DFT results

Compound  Case  Theory  Remark  Desorption energy of the gaseous product [eV]
hydroxylated (101) face of α-cristobalite (SiO2) bearing 4.9 Q³ silanols per nm²  etch step (*CH2)2(*O)SiF + HF(g) + H2O(g) → (*CH2)2SiF2 + *OH + H2O(g) (HF breaking the Si-O back bond, with H2O as the proton's relay; CH2 in place of two of the site's O neighbours), cell area 1.63 nm²  HSE06-D3(BJ)//r2SCAN+rVV10 with a ωB97M-V cluster correction  not checked against measurements; a better way to the gas may need less  0.61
AlN(10-10) fully covered by NH2 on the top Al sites and H on the top N sites, one per site  reaction N-H* + AlHMe2 → N-AlMe2* + H2 (first ligand exchange), 0.93 nm² supercell  rev-vdW-DF2//r2SCAN+rVV10  not checked against measurements; includes a rearrangement after desorption  -1.06